Calculations on the Cl atom at the [1-100]-axis symmetric tilt grain boundary on the (11-23) plane of hcp Ru (Ru substitutional site, 1.0 Å off the boundary plane, 1 solute/0.83 nm²) with DFT (r2SCAN) (remark: this method missed its lab check) yield a solute segregation energy, referenced to a substitutional site in bulk Ru (negative values favour segregation) of -1.74 eV.

With LAK on r2SCAN geometries, we obtain for an O atom (bonded to 2 Ga and 1 Zn; 3.19 Å from the defect) at interstitial H (charge +1; as a hydroxyl; nearest metals Zn at 2.4 Å, Ga at 2.6 Å, In at 2.7 Å, Ga at 2.9 Å and Ga at 3.3 Å) in amorphous multicomponent oxide with In, Ga and Zn cations in a mole ratio of 1:4:1 (remark: such values missed their lab check; a learned potential made the glass) a ¹⁷O NMR quadrupolar coupling parameter C_Q of 5.20 MHz.